Cd4PCl5 [C2/m] | r2SCAN+rVV10 | mass density 4.64 g/cm^3 | decomposition energy ΔE_d (compound minus competing phases) 50 meV per atom | atomisation energy per atom 2.60 eV/atom
ZrBiH [P-6m2] | r2SCAN+rVV10 | mass density 9.71 g/cm^3 | atomisation energy per atom 4.17 eV/atom
ThTeBr2 [Cmc2_1] | r2SCAN+rVV10 | mass density 6.63 g/cm^3 | decomposition energy ΔE_d (compound minus competing phases) 41 meV per atom | atomisation energy per atom 4.68 eV/atom
Mg2Ir5B2Sb [P4/mbm] | PBEsol | mass density 14.03 g/cm^3 | total DOS at the Fermi energy 0.26 per eV per atom
Li2PtF6 [P312] | r2SCAN | mass density 5.48 g/cm^3 | decomposition energy ΔE_d (compound minus competing phases) 25 meV per atom | atomisation energy per atom 3.89 eV/atom; vs experimental value: Li2PtF6 (Na2SnF6 type, P21/c): density = 5.41 g/cm³ (X-ray)
CdI2-type SnSe2 | optB86b-vdW | mass density 5.84 g/cm^3 | decomposition energy ΔE_d (compound minus competing phases) -19 meV per atom; vs experimental value: density = 6.01 g/cm³ (trigonal)
PtW6Mo12Se36 [P3m1] | r2SCAN+rVV10 | mass density 7.67 g/cm^3 | decomposition energy ΔE_d (compound minus competing phases) 37 meV per atom | atomisation energy per atom 4.77 eV/atom
Y(SH)S [P2_1/m] | r2SCAN | mass density 3.34 g/cm^3 | decomposition energy ΔE_d (compound minus competing phases) 7 meV per atom | atomisation energy per atom 4.65 eV/atom
Ac2ThO5 [R-3m] | r2SCAN | mass density 9.39 g/cm^3 | decomposition energy ΔE_d (compound minus competing phases) 14 meV per atom | atomisation energy per atom 7.21 eV/atom
Li2TeO4 [C2/c] | LDA | mass density 4.69 g/cm^3; vs experimental value: Li2TeO4 (tetragonal, distorted inverse spinel, P4122): density = 4.48 g/cm³ (measured density)
A15 Nb3Os [Pm-3n] | r2SCAN | mass density 11.42 g/cm^3 | decomposition energy ΔE_d (compound minus competing phases) -60 meV per atom | atomisation energy per atom 7.16 eV/atom | total DOS at the Fermi energy 0.65 per eV per atom; vs experimental value: density = 11.59 g/cm³
Cs2Li3GaO4 [Ibam] | r2SCAN | mass density 4.70 g/cm^3 | decomposition energy ΔE_d (compound minus competing phases) -26 meV per atom | atomisation energy per atom 3.95 eV/atom
YGaI [P-3m1] | r2SCAN+rVV10 | mass density 5.53 g/cm^3 | decomposition energy ΔE_d (compound minus competing phases) -72 meV per atom | atomisation energy per atom 4.17 eV/atom | total DOS at the Fermi energy 0.21 per eV per atom
SrMgSi [Pnma] | r2SCAN | mass density 3.07 g/cm^3 | decomposition energy ΔE_d (compound minus competing phases) 13 meV per atom | atomisation energy per atom 3.19 eV/atom
Pt2InSn [Pmmn] | r2SCAN | mass density 12.76 g/cm^3 | decomposition energy ΔE_d (compound minus competing phases) 0 meV per atom | atomisation energy per atom 4.88 eV/atom | total DOS at the Fermi energy 0.34 per eV per atom
TiSnF6 [P-1] | r2SCAN+rVV10 | mass density 4.20 g/cm^3 | decomposition energy ΔE_d (compound minus competing phases) -33 meV per atom | atomisation energy per atom 4.95 eV/atom
Ca3GeO5 [P63mc] | r2SCAN | mass density 3.77 g/cm^3 | decomposition energy ΔE_d (compound minus competing phases) 196 meV per atom | atomisation energy per atom 5.40 eV/atom; vs experimental value: Ca3GeO5 (triclinic, P-1): density = 3.55 g/cm³
Hf2ReCu [Fm-3m] | r2SCAN+rVV10 | mass density 14.84 g/cm^3 | decomposition energy ΔE_d (compound minus competing phases) 11 meV per atom | atomisation energy per atom 6.67 eV/atom | total DOS at the Fermi energy 0.60 per eV per atom
GdIrSn [P-62m] | r2SCAN | mass density 12.09 g/cm^3 | decomposition energy ΔE_d (compound minus competing phases) -52 meV per atom | atomisation energy per atom 5.67 eV/atom | total DOS at the Fermi energy 0.54 per eV per atom
CaNi2Zn3 [P6/mmm] | r2SCAN | mass density 6.37 g/cm^3 | decomposition energy ΔE_d (compound minus competing phases) 19 meV per atom | atomisation energy per atom 2.93 eV/atom | total DOS at the Fermi energy 0.46 per eV per atom
LaPd2GeP [P4/mmm] | r2SCAN | mass density 8.17 g/cm^3 | decomposition energy ΔE_d (compound minus competing phases) 56 meV per atom | atomisation energy per atom 4.87 eV/atom | total DOS at the Fermi energy 0.39 per eV per atom
NdCuSi [P6_3/mmc] | r2SCAN | mass density 6.43 g/cm^3 | decomposition energy ΔE_d (compound minus competing phases) -43 meV per atom | total DOS at the Fermi energy 0.42 per eV per atom
Sr11Te9Cl4 [R-3m] | r2SCAN+rVV10 | mass density 4.47 g/cm^3 | decomposition energy ΔE_d (compound minus competing phases) 6 meV per atom | atomisation energy per atom 4.29 eV/atom
K2HfI6 [R-3] | rev-vdW-DF2 | mass density 4.62 g/cm^3